DFT results

We ran SCAN on In2Al2P3Sb (Pmm2) (remark: doubtful) and found that its hole effective mass mh* harmonically averaged over directions is 0.315 mₑ.
When FrInTe2 (P63/mmc) is calculated with PBEsol, the hole effective mass mh* harmonically averaged over directions is 0.458 mₑ, the shear modulus (VRH average) is 12.12 GPa, the Young's modulus E in the Hill approximation is 31.89 GPa, the elastic modulus C11 is 41.98 GPa and the elastic modulus C12 is 23.05 GPa.
When Be5CdTe6 (P31m) is calculated with PBEsol, the hole effective mass mh* harmonically averaged over directions is 0.332 mₑ, the shear modulus (VRH average) is 33.17 GPa, the Young's modulus E in the Hill approximation is 83.16 GPa, the elastic modulus C11 is 103.8 GPa and the elastic modulus C12 is 36.84 GPa.
We ran LDA on MgCdSeS (Cc) and found that its hole effective mass mh* harmonically averaged over directions is 0.393 mₑ.
When SrPbCdO2Br2 (Cm) is calculated with r2SCAN (remark: doubtful), the hole effective mass mh* harmonically averaged over directions is 1.859 mₑ.
When ScAuTe2 (R-3m) is calculated with SCAN, the hole effective mass mh* harmonically averaged over directions is 0.247 mₑ.
When AgAl2Se3I (Cm) is calculated with LDA, the hole effective mass mh* harmonically averaged over directions is 0.970 mₑ.
We ran r2SCAN on K3SbTe3 (R3m) and found that its hole effective mass mh* harmonically averaged over directions is 0.755 mₑ.
We ran MS2 on NaLiSrSiO4 (I-4) and found that its hole effective mass mh* harmonically averaged over directions is 6.488 mₑ.
We ran PBEsol on MgCd3Se2Te2 (Cmm2) and found that its hole effective mass mh* harmonically averaged over directions is 0.216 mₑ, its shear modulus (VRH average) is 14.10 GPa, its Young's modulus E in the Hill approximation is 38.25 GPa, its ν_VRH is 0.356 and its polycrystalline longitudinal elastic wave velocity vl is 3.471 km/s.
When Cs2Rb3KAt6 (Cm) is calculated with PBEsol, the hole effective mass mh* harmonically averaged over directions is 0.884 mₑ, the shear modulus (VRH average) is 4.44 GPa, the Young's modulus E in the Hill approximation is 11.58 GPa, the max. Γ phonon freq. (computed cell) is 98.12 cm^-1, the CsK2At3–CsRb2At3 mixing energy (P-3m1 endmembers as reference) is 0.760 meV/atom and the ν_VRH is 0.303.
We ran PBEsol on CaIn2PbBr6 (R3) and found that its hole effective mass mh* harmonically averaged over directions is 2.638 mₑ, its shear modulus (VRH average) is 4.85 GPa, its Young's modulus E in the Hill approximation is 13.47 GPa, its elastic modulus C11 is 30.68 GPa and its elastic modulus C12 is 22.64 GPa.
We ran PBEsol on PbZn3S4 (P-43m) and found that its hole effective mass mh* harmonically averaged over directions is 0.817 mₑ, its elastic modulus C11 is 78.77 GPa, its elastic modulus C12 is 55.01 GPa and its elastic modulus C44 is -1.31 GPa.
We ran PBEsol on IrInS (Pmn21) and found that its hole effective mass mh* harmonically averaged over directions is 0.578 mₑ, its shear modulus (VRH average) is 71.65 GPa, its Young's modulus E in the Hill approximation is 182.3 GPa, its ν_VRH is 0.272 and its polycrystalline longitudinal elastic wave velocity vl is 4.679 km/s.
When Ba2PdPtTe2 (Pc) is calculated with HSE06, the hole effective mass mh* harmonically averaged over directions is 0.208 mₑ and the BaPdTe–BaPtTe mixing energy (I41md endmembers as reference) is 0.690 meV/atom.
When Mg3Hg2ZnS6 (P3m1) is calculated with r2SCAN, the hole effective mass mh* harmonically averaged over directions is 0.428 mₑ.
When CaBeZn2O4 (I-42m) is calculated with PBEsol, the hole effective mass mh* harmonically averaged over directions is 0.810 mₑ, the shear modulus (VRH average) is 39.78 GPa, the Young's modulus E in the Hill approximation is 106.1 GPa, the elastic modulus C11 is 276.8 GPa and the elastic modulus C12 is 109.5 GPa.
We ran PBEsol on Au2Al2SeS3 (C2) and found that its hole effective mass mh* harmonically averaged over directions is 0.635 mₑ, its shear modulus (VRH average) is 18.99 GPa, its Young's modulus E in the Hill approximation is 50.72 GPa, its ν_VRH is 0.336 and its polycrystalline longitudinal elastic wave velocity vl is 3.517 km/s.
When Mg2HgZn2S5 (R3m) is calculated with r2SCAN, the hole effective mass mh* harmonically averaged over directions is 0.557 mₑ.
We ran PBEsol on K3Na6As2P (Immm) and found that its hole effective mass mh* harmonically averaged over directions is 0.227 mₑ, its shear modulus (VRH average) is 14.18 GPa, its Young's modulus E in the Hill approximation is 35.33 GPa, its max. Γ phonon freq. (computed cell) is 204.6 cm^-1, its KNa2P–KNa2As mixing energy (Fm-3m endmembers as reference) is 1.083 meV/atom and its ν_VRH is 0.246.
We ran PBEsol+D3(BJ) on ordered Mg0.5Zn0.5Se (R3m) and found that its hole effective mass mh* harmonically averaged over directions is 0.301 mₑ.
We ran r2SCAN on KLi2VSe4 (I-42m) and found that its hole effective mass mh* harmonically averaged over directions is 0.948 mₑ and its max. Γ phonon freq. (computed cell) is 369.8 cm^-1.
When ordered AlAs0.4Sb0.6 (R3m) is calculated with r2SCAN, the hole effective mass mh* harmonically averaged over directions is 0.256 mₑ.
When HgInPSe (R3m) is calculated with r2SCAN (remark: doubtful: the gap is so narrow that the bands may be inverted), the hole effective mass mh* harmonically averaged over directions is 0.077 mₑ.